Relaxed structures from a DFT study of Al on Ga's site next to In on Ga's site in GaN (P63mc)

They can include metastable forms, forms that only their symmetry keeps from distorting, and reference structures, such as a clean host or a free molecule. Many lattices were held, and may come from another functional. Learned potentials proposed many of the starting structures, and made any amorphous part.

A supercell with the defect (1 Al, 76 Ga, 1 In and 78 N atoms), relaxed in r2SCAN:
156
Lattice="11.1438 -2.7574 5.1846 -1.592 -8.2721 10.3692 6.3679 -5.5148 -10.3692" pbc="T T T"
N 7.957 -6.43 -8.416
Ga 6.369 -7.354 -7.775
N 6.372 -7.354 -5.82
N 12.738 -7.356 -5.824
N 9.555 -7.349 -5.83
N 4.777 -4.591 -5.835
Ga 6.369 -9.19 -5.172
Ga 4.777 -6.429 -5.195
Ga 7.965 -6.427 -5.196
Ga 11.146 -6.435 -5.185
N 6.365 -9.192 -3.204
N 9.564 -9.186 -3.246
N 12.74 -9.191 -3.234
N 15.922 -9.194 -3.23
N 4.765 -6.423 -3.246
N 7.971 -6.425 -3.247
N 11.146 -6.433 -3.231
N 3.18 -3.672 -3.234
N 6.367 -3.68 -3.226
Ga 4.747 -10.13 -2.612
Ga 7.986 -10.125 -2.62
Ga 11.15 -10.107 -2.592
Ga 14.33 -10.109 -2.592
Ga 9.552 -7.352 -2.596
Ga 12.737 -7.353 -2.594
Ga 6.367 -7.322 -2.622
Ga 15.924 -7.349 -2.606
Ga 4.77 -4.588 -2.592
Ga 7.962 -4.592 -2.589
N 4.643 -10.234 -0.674
N 8.091 -10.185 -0.691
N 6.366 -7.206 -0.69
N 6.321 -12.837 -0.622
N 11.177 -10.113 -0.64
N 14.336 -10.109 -0.643
N 3.188 -7.36 -0.638
N 9.551 -7.354 -0.639
N 12.738 -7.351 -0.64
N 4.76 -4.564 -0.639
N 7.973 -4.57 -0.638
N 11.145 -4.594 -0.636
N 3.174 -1.824 -0.637
Al 4.745 -11.978 -0.009
Ga 7.972 -11.98 -0.002
Ga 11.146 -11.952 -0.003
Ga 14.326 -11.947 -0.007
In 6.359 -9.199 -0.01
Ga 9.592 -9.198 -0.001
Ga 12.752 -9.189 0.002
Ga 4.76 -6.396 -0.002
Ga 7.975 -6.399 0.001
Ga 11.146 -6.434 0
Ga 14.329 -6.431 -0.004
Ga 3.17 -3.661 0.003
Ga 6.369 -3.674 -0.001
Ga 1.582 -0.905 -0.001
N 4.771 -11.947 1.893
N 14.315 -11.945 1.944
N 9.553 -14.708 1.953
N 7.958 -11.948 1.952
N 11.137 -11.948 1.95
N 3.18 -9.194 1.952
N 9.552 -9.193 1.955
N 12.737 -9.19 1.956
N 1.594 -6.434 1.953
N 4.776 -6.432 1.953
N 7.958 -6.434 1.955
N 11.142 -6.435 1.953
N 3.179 -3.674 1.956
N 6.368 -3.678 1.953
N 9.551 -3.676 1.957
N 6.365 -9.192 2.104
Ga 6.357 -12.859 2.579
Ga 9.549 -12.87 2.591
Ga 12.727 -12.868 2.59
Ga 4.756 -10.128 2.617
Ga 7.975 -10.119 2.627
Ga 11.146 -10.111 2.593
Ga 14.329 -10.11 2.59
Ga 3.185 -7.356 2.591
Ga 9.55 -7.353 2.594
Ga 12.735 -7.352 2.592
Ga 6.366 -7.334 2.629
Ga 1.59 -4.596 2.596
Ga 4.773 -4.592 2.591
Ga 7.96 -4.594 2.594
Ga 11.142 -4.596 2.593
Ga 3.182 -1.834 2.589
Ga 6.368 -1.84 2.592
N 6.362 -12.861 4.535
N 9.541 -12.87 4.544
N 12.702 -12.872 4.541
N 1.589 -10.108 4.545
N 11.144 -10.109 4.547
N 3.187 -7.355 4.545
N 9.55 -7.353 4.548
N 12.734 -7.353 4.546
N 4.777 -4.596 4.543
N 7.96 -4.598 4.547
N 11.143 -4.599 4.546
N 14.35 -15.627 4.561
N 4.765 -10.119 4.564
N 7.97 -10.114 4.572
N 6.367 -7.341 4.574
N 1.591 -4.596 4.552
Ga 12.738 -14.711 5.181
Ga 4.773 -11.954 5.193
Ga 7.955 -11.954 5.19
Ga 14.29 -11.965 5.181
Ga 11.127 -11.949 5.185
Ga 3.18 -9.191 5.191
Ga 6.366 -9.192 5.181
Ga 9.556 -9.188 5.196
Ga 12.737 -9.192 5.184
Ga 1.591 -6.441 5.179
Ga 4.771 -6.43 5.194
Ga 7.963 -6.432 5.196
Ga 11.143 -6.436 5.186
Ga 3.188 -3.672 5.175
Ga 6.368 -3.679 5.184
Ga 9.55 -3.681 5.185
N 12.735 -14.705 7.135
N 7.96 -11.949 7.14
N 11.139 -11.948 7.137
N 3.182 -9.195 7.142
N 6.366 -9.192 7.137
N 9.555 -9.187 7.145
N 1.59 -6.449 7.129
N 4.772 -6.433 7.145
N 7.962 -6.434 7.146
N 11.145 -6.434 7.139
Ga 9.549 -12.868 7.779
Ga 12.729 -12.868 7.777
Ga 1.589 -10.108 7.779
Ga 4.777 -10.111 7.777
Ga 7.959 -10.108 7.773
Ga 11.145 -10.111 7.774
Ga 3.184 -7.358 7.779
Ga 6.367 -7.355 7.776
Ga -0.007 -7.35 7.783
Ga 9.554 -7.35 7.783
N 4.781 -10.111 9.731
N 7.963 -10.103 9.725
N 11.145 -10.113 9.725
N 3.194 -7.375 9.73
N 6.37 -7.356 9.729
N 9.556 -7.349 9.736
Ga 7.968 -11.935 10.372
Ga 11.143 -11.948 10.373
Ga 3.188 -9.202 10.371
Ga 6.371 -9.191 10.37
Ga 9.555 -9.193 10.36
N 11.141 -11.946 12.327
N 6.37 -9.194 12.326
N 9.548 -9.204 12.305
Ga 7.96 -10.113 12.97
